DFT results

- 3C-SiC, pair made of N incorporated on the C sublattice and a Si vacancy defect, 3C polytype, charge 0, spin 3/2, about C3v symmetry, nucleus: C with 3 Si at 1.84 Å, with the most spin, mean of 3 alike: DFT-HSE06 (remark: a state with opposed spins is lower; not HSE06's ground state) ¹³C hyperfine A-tensor eigenvalue closest to zero 14.2 MHz, principal ¹³C hyperfine coupling constant of intermediate magnitude 14.4 MHz, largest-magnitude principal value of the ¹³C hyperfine tensor 78.8 MHz, core-polarization contribution to the ¹³C isotropic hyperfine coupling constant -24.6 MHz